Calculated properties

Crystal & System & Method & Remark & Result \\
\hline
t-phase ZrO$_2$ (P42/nmc) with 6.25% Sc (cation-site basis) and 1.56% compensating O vacancies (O-site basis) & polar-phase (111) in-plane lattice, ε$_∥$ = +2%, this phase in its lowest-energy epitaxial orientation, single quasirandom Zr$_{30}$Sc$_2$O$_{63}$ supercell & r2SCAN+rVV10 & the tetragonal cell is distorted, and is tetragonal only on average & mean Bader charge of Sc 2.11 e; mean Bader charge of Zr 2.69 e; mean Bader charge of O -1.35 e \\
Sc-doped antipolar orthorhombic Pbca Hf$_{0.5}$Zr$_{0.5}$O$_2$ with 6.25% Sc on the cation sites and 1.56% charge-compensating O vacancies on the O sites & polar-phase (001) in-plane lattice, ε$_∥$ = -2%, this phase in its lowest-energy epitaxial orientation, single quasirandom Hf$_{15}$Zr$_{15}$Sc$_2$O$_{63}$ supercell & r2SCAN+rVV10 & - & mean Bader charge of Sc 2.11 e; mean Bader charge of Hf 2.73 e; mean Bader charge of Zr 2.69 e; mean Bader charge of O -1.35 e \\